First-principles data

crystal  case  theory  remark  result
an O vacancy near the interface of amorphous Al2O3 on amorphous InGa3Zn2O8  0.4 Å into the amorphous Al2O3 from interface 2, at a site bonded to 2 Al + 1 Ga + 1 In  HISS  one site in one model; a metastable level in HSE06; a nearby site is lower; a lower state of another sort isn't counted; the same calculation in HSE06 missed its lab check  transition level above valence band of amorphous InGa3Zn2O8 (+1/0) 3.34 eV
V_O defect in the interface region of a-HfO$_{2}$ on a-InGa$_{3}$Zn$_{2}$O$_{8}$  5.0 Å into the amorphous InGa3Zn2O8 from interface 2, at a site bonded to 2 Ga + 1 In  DFT (r2SCAN)  one site in one model; one charge is only metastable; the glass itself may hold the carrier; a nearby site is lower; a lower state of another sort isn't counted; includes a wider rearrangement of the stack; not converged with the cell's size; a lower structure may be missing; the same calculation in HSE06 missed its lab check  transition level above valence band of amorphous InGa3Zn2O8 (+2/0) 2.07 eV